Computed values

* a free-standing (101) film of 8 cation layers cut from non-polar orthorhombic (Pbcn) Hf0.5Zr0.5O2, indexed on a 4.9 × 5.7 × 5.2 Å cell, Hf and Zr in alternate planes, bare: HSE06 on r2SCAN+rVV10 geometries (remark: this method missed its lab check; it may have no barrier to the lower form; only metastable; the k-mesh can miss a band edge) ionisation potential from the bulk valence band maximum at the higher-vacuum-level face 7.95 eV, bulk-referenced ionization potential on the side with the lower vacuum level 6.96 eV
* M-phase (P21/c) ZrO2 (-101) film with 8 layers of metal ions and vacuum on both sides, each surface carrying 4 added H2O per 35 Å²: one-shot HSE06 on r2SCAN+rVV10 orbitals and geometries (remark: not checked against measurements; some molecules are loosely bound and turn easily; sensitive to the arrangement of H; the k-mesh can miss a band edge) ionization energy averaged over both surfaces 7.02 eV, E_ea averaged over the two sides 1.63 eV, calculated band gap E_g (counting any surface states) 5.39 eV
* Pca2_1 HfO2 (110) slab in vacuum (8 cation layers), polar axis along c, 1 H2O adsorbed on each surface per 36 Å² cell: one-shot HSE06 on r2SCAN+rVV10 orbitals and geometries (remark: not checked against measurements; sensitive to the arrangement of H; the k-mesh can miss a band edge) ionization energy averaged over both surfaces 7.05 eV, E_ea averaged over the two sides 1.17 eV, calculated band gap E_g (counting any surface states) 5.88 eV